Calculated properties

Task: estimate the r²SCAN result for the In2BSb3(100) surface (space group Imm2) (d_slab = 4.2 Å) (remark: doubtful: it includes the strain energy of another functional's geometry).
Answer: surface energy 0.35 J/m²

Q: What does LAK give for ordered PtGe0.5Si0.5 (space group P2_1/m)?
A: The density of states within about 0.4 eV of the Fermi level is 0.265 states/eV per atom.

Task: estimate the PBE+D3(BJ) result for a sheet of NbMoS4 (space group Cm) (2 layers).
Answer: mean distance to the nearest neighbour 2.418 Å, height between the outermost atoms 9.023 Å and mean spacing of the layers 5.878 Å

Task: estimate the RPBE result for the CoCuGaAs(010) surface (space group Pmn2_1) (d_slab = 11.5 Å) (remark: doubtful: it includes the strain energy of another functional's geometry).
Answer: surface energy 1.46 J/m²

Task: estimate the PET-MAD-S 1.6+D3(BJ) (machine-learned potential) result for the neutral point defect Sc_In in Y2ScInN4 (space group R3m) (32-atom supercell, elemental reference states).
Answer: formation energy -4.27 eV

Q: What does r²SCAN give for the (010) surface of Ta2O5 (space group Pmmn) (13.0 Å film)?
A: The ionization potential is 5.86 eV.

Task: estimate the GGA-PBEsol result for CsBi2 (space group Fd-3m).
Answer: lattice constant a 9.638 Å
As measured, it has a = 9.746 Å (C15).

Q: What does GGA-PBE give for the (110) surface of ScVMnCo (space group P4mm) (6.2 Å film) (remark: doubtful)?
A: The density of states within about 0.2 eV of the Fermi level is 1.285 states/eV per atom.